DFT results

CaGa2Ni3 (P6/mmm, #191) / DFT (r2SCAN) / ε″ (interband, 3 eV) 5.4 / ε″ (interband, 5 eV) 6.0
Au4Y2Zn5 (Fmmm, #69) / DFT (r2SCAN) / ε″ (interband, 0.5 eV) 91 / ε″ (interband, 0.75 eV) 81 / ε″ (interband, 1 eV) 44 / ε″ (interband, 1.25 eV) 34 / ε″ (interband, 1.5 eV) 34 / ε″ (interband, 2 eV) 20
Ag3Ga2La (Cmmm, #65) / DFT (r2SCAN) / ε″ (interband, 3 eV) 9.6 / ε″ (interband, 5 eV) 6.5
CuTa2V3 (P63/mmc, #194) / DFT (r2SCAN) / ε″ (interband, 3 eV) 18 / ε″ (interband, 5 eV) 13
CuInScY (F-43m, #216) / DFT (r2SCAN) / ε″ (interband, 0.5 eV) 73 / ε″ (interband, 0.75 eV) 33 / ε″ (interband, 1 eV) 17 / ε″ (interband, 1.25 eV) 16 / ε″ (interband, 1.5 eV) 24 / ε″ (interband, 2 eV) 13
MgPdZn (Cmcm, #63) / DFT (r2SCAN) / ε″ (interband, 0.5 eV) 53 / ε″ (interband, 0.75 eV) 63 / ε″ (interband, 1 eV) 47 / ε″ (interband, 1.25 eV) 31 / ε″ (interband, 1.5 eV) 19 / ε″ (interband, 2 eV) 9.9
ordered SrPt2Sn0.5Ge1.5 (P-4m2, #115) / DFT (r2SCAN) / ε″ (interband, 3 eV) 5.9 / ε″ (interband, 5 eV) 6.7
Ca3RuGa3 (C2/m) / DFT (r2SCAN) / ε″ (interband, 3 eV) 8.2 / ε″ (interband, 5 eV) 5.2
Sr2Cu2Ga (C2/c) / DFT (r2SCAN) / ε″ (interband, 3 eV) 5.1 / ε″ (interband, 5 eV) 4.6
NiPdSc3 (P21/m, #11) / DFT (r2SCAN) / ε″ (interband, 0.5 eV) 70 / ε″ (interband, 0.75 eV) 38 / ε″ (interband, 1 eV) 30 / ε″ (interband, 1.25 eV) 25 / ε″ (interband, 1.5 eV) 20 / ε″ (interband, 2 eV) 15
Sc2MgO (R-3m) / DFT (r2SCAN) / ε″ (interband, 0.5 eV) 41 / ε″ (interband, 0.75 eV) 50 / ε″ (interband, 1 eV) 28 / ε″ (interband, 1.25 eV) 26 / ε″ (interband, 1.5 eV) 17 / ε″ (interband, 2 eV) 15
NiSnTe (Pca21, #29) / DFT (r2SCAN) / ε″ (interband, 3 eV) 20 / ε″ (interband, 5 eV) 7.2
AuCoY2 (P4/mmm, #123) / DFT (r2SCAN) / ε″ (interband, 3 eV) 10 / ε″ (interband, 5 eV) 8.8
Co3Ge2Y (P6/mmm, #191) / DFT (r2SCAN) / ε″ (interband, 3 eV) 11 / ε″ (interband, 5 eV) 8.3
Ir2Pt3Rh4 (C2/m, #12) / DFT (r2SCAN) / ε″ (interband, 0.5 eV) 201 / ε″ (interband, 0.75 eV) 94 / ε″ (interband, 1 eV) 64 / ε″ (interband, 1.25 eV) 49 / ε″ (interband, 1.5 eV) 41 / ε″ (interband, 2 eV) 30
MnTi (Pm-3m, #221) / DFT (r2SCAN) / ε″ (interband, 3 eV) 20 / ε″ (interband, 5 eV) 10